Computed values

(331) NaCl-type mercury telluride surface by r²SCAN+rVV10 -> work function Φ 4.81 eV; vs experiment: HgTe (F-43m): work function 5.9 eV
Mo5GaC2 (space group Immm), (001) surface by DFT-r2SCAN -> work function Φ 4.47 eV
(111) Nb₃B₃C surface (space group Cmcm, No. 63) by r²SCAN+rVV10 -> work function Φ 4.14 eV
(310) Pr₂Ir₃Al₉ surface (space group Cmcm, No. 63) by DFT-r2SCAN -> work function Φ 3.42 eV
(103) Zr₂Ge surface (space group I4/mcm, No. 140) by DFT-PBEsol -> work function Φ 3.67 eV
tetragonal Mn2B (space group I4/mcm), (332) surface by DFT-r2SCAN -> work function Φ 4.46 eV
(001) La₄BiTe₇ surface (space group P4̄2m, No. 111) by r²SCAN+rVV10 -> work function Φ 4.67 eV
Ho2Ir2Si (space group Immm), (112) surface by DFT-r2SCAN -> work function Φ 3.65 eV
(110) LaZnAl₃ surface (space group I4mm, No. 107) by DFT-r2SCAN -> work function Φ 3.78 eV
(111) Sc₁₂Ni₆In surface (space group Im3̄, No. 204) by DFT-r2SCAN -> work function Φ 3.63 eV
(100) GdNi₂ surface (space group Fd3̄m, No. 227) by DFT-r2SCAN -> work function Φ 3.18 eV
(100) tetragonal Nb₄N₃ surface by DFT-r2SCAN -> work function Φ 3.10 eV
Y2Ga (space group Pnma), (012) surface by r²SCAN+rVV10 -> work function Φ 3.24 eV
(112) lanthanum platinum borocarbide surface (space group I4/mmm, No. 139) by DFT-r2SCAN -> work function Φ 3.73 eV
(001) Fe₅GeB₂ surface (space group I4/mcm, No. 140) by DFT-r2SCAN -> work function Φ 4.82 eV
(150) La₂InN surface (space group Cmcm, No. 63) by DFT-PBEsol -> work function Φ 2.87 eV
(100) Ca₂Pt₃Al₉ surface (space group Cmcm, No. 63) by DFT-r2SCAN -> work function Φ 3.86 eV
TaCr2 (space group P63/mmc), (21-30) surface, no spin by DFT-r2SCAN -> work function Φ 4.35 eV
(010) Sc₂Pt surface (space group Pnma, No. 62) by DFT-r2SCAN -> work function Φ 3.46 eV
(011) Zr₃SiC surface (space group Cmcm, No. 63) by DFT-r2SCAN -> work function Φ 3.64 eV
(102) InAsTe₃ surface (space group P2₁/m, No. 11) by DFT-r2SCAN -> work function Φ 4.71 eV
(110) Ti₄CoSb₂ surface (space group I4/mcm, No. 140) by r²SCAN+rVV10 -> work function Φ 5.00 eV
(100) La₂Al₂Ge₃ surface (space group C2/m, No. 12) by r²SCAN+rVV10 -> work function Φ 2.60 eV
(110) Fe₂Ni₅Ga surface (space group Fmmm, No. 69) by DFT-r2SCAN -> work function Φ 4.93 eV
(110) Sc₃Zn₂Al surface (space group Cmmm, No. 65) by DFT-PBEsol -> work function Φ 3.64 eV
(131) Nb₅Bi surface (space group Cmmm, No. 65) by DFT-r2SCAN -> work function Φ 4.28 eV
Zr3Hg (space group Pm-3n), (111) surface by DFT-r2SCAN -> work function Φ 3.45 eV
(011) HfAsTe surface (space group Immm, No. 71) by DFT-r2SCAN -> work function Φ 5.01 eV
BaInO3 (space group Pm-3m), (110) surface by DFT-r2SCAN -> work function Φ 5.81 eV
(012) NiPt₃Si₄ surface (space group P2₁/m, No. 11), no spin by DFT-r2SCAN -> work function Φ 4.96 eV
(100) Y₃Co₂Ge₇ surface (space group Cmmm, No. 65), no spin by DFT-r2SCAN -> work function Φ 4.11 eV
(100) Cu₂PSe₃ surface (space group Imm2, No. 44) by DFT-r2SCAN -> work function Φ 5.25 eV